First-principles data

Sc4Rh3Ir [No. 139] by r²SCAN -> R(450 nm) 29 %, R(550 nm) 48 %, R(633 nm) 62 %, R(650 nm) 63 %